{"compound": "anatase TiO2(101) after fluorination to 10.3 F nm⁻²", "system": "reaction Ti* + 4 F* → Ti vacancy + TiF4(g) at a top Ti atom (originally bonded to 4 O and 2 F), in-plane supercell area: 1.16 nm2", "method": "rev-vdW-DF2//r2SCAN+rVV10", "remark": "not checked against measurements", "desorption energy of the etching product [eV]": 2.86}
{"compound": "CoCl2 (10-14)", "system": "reaction CoH2* → Co vacancy + CoH2(g) at a top Co atom (originally bonded to 5 Cl), in-plane supercell area: 1.49 nm2", "method": "r2SCAN+rVV10", "remark": "not checked against measurements; a state may be metastable; includes a rearrangement of the surface", "desorption energy of the etching product [eV]": 2.90}
{"compound": "MnCl2 (10-14)", "system": "reaction Mn(TMEDA)* + 2 Cl* → Mn vacancy + MnCl2(TMEDA)(g) (TMEDA = tetramethylethylenediamine) at a top Mn atom (originally bonded to 5 Cl), in-plane supercell area: 1.58 nm2", "method": "HSE06-D3(BJ)//r2SCAN+rVV10", "remark": "not checked against measurements", "desorption energy of the etching product [eV]": 2.58}
{"compound": "fluorinated α-Al2O3(0001), with 10.2 F per nm²", "system": "reaction Al(acac)3* → Al vacancy + Al(acac)3(g) at a top Al atom (originally bonded to 3 F and 3 O), in a rebuilt form of the surface, 1.37 nm² cell", "method": "HSE06-D3(BJ)//r2SCAN+rVV10", "remark": "not checked against measurements; a state may be metastable; crowded by its periodic images; the starting site has a lower form; the surface has many rebuilt forms, and lower ones may exist", "desorption energy of the etching product [eV]": 5.55}